Computed values

Q: What does r2SCAN meta-GGA give for MgHfS2 (space group P63/mmc)?
A: The mass per unit volume is 6.46 g/cm3, the energy above the convex hull of competing phases is 150 meV/atom and the cohesive energy is 5.03 eV/atom.

Task: estimate the r2SCAN meta-GGA result for a (21-31)-oriented surface of rhombohedral PdGe23N32 (space group R-3m) (remark: may be polar).
Answer: surface energy 2.20 J/m2

Task: estimate the r2SCAN meta-GGA result for cubic ScPdAs (space group F-43m).
Answer: formation energy -1.14 eV/atom

Task: estimate the r2SCAN meta-GGA result for LaAl3C3 (space group R3m).
Answer: average volume per atom 13.6 Å³ per atom

Q: What does r2SCAN meta-GGA give for tetragonal MgCrZr2N4 (space group I4/mmm)?
A: The formation energy is -1.47 eV/atom.

Q: What does vdW-DF3-opt2 give for hexagonal B2S3 (space group P-6c2)?
A: The formation energy is -0.34 eV/atom.
In the lab, B2S3 (phase not stated) shows a formation enthalpy of -252.2 kJ/mol (298.15 K).

Task: estimate the DFT (PBEsol) result for monoclinic Hf4Ti2C2N3 (space group C2/m).
Answer: bulk modulus B0 228 GPa

Task: estimate the r2SCAN meta-GGA result for LaRuAl4Si2 (space group P4/mmm).
Answer: net magnetization 0.00 μB/atom

Q: What does r2SCAN meta-GGA give for the He_i defect in tetragonal HfZr4C4 (space group I4/m) (remark: in a cell of 18 atoms)?
A: The interstitial helium binding energy is -2.44 eV and the relaxation volume Ω_rel of an interstitial helium atom is 3.9 Å3.

Task: estimate the HSE06 hybrid DFT result for HgTe (space group P3221).
Answer: calculated electronic band gap 0.88 eV
In experiments on HgTe (zincblende, F-43m), the band gap is 0.0 eV (298 K, zero-gap, direct).

Q: What does r2SCAN meta-GGA give for a (20-1)-oriented surface of monoclinic GaS (space group C2/m)?
A: The ionisation energy is 6.13 eV.
In the lab, GaS (P63/mmc) shows an ionisation energy of 6.5 eV.

Task: estimate the r²SCAN+D3 result for trigonal VSb2I2 (space group P-3m1).
Answer: max. atomic moment 2.66 Bohr magnetons, magnetization 0.00 T and ferromagnetic stabilization energy relative to the lowest competing magnetic order -5 meV per magnetic atom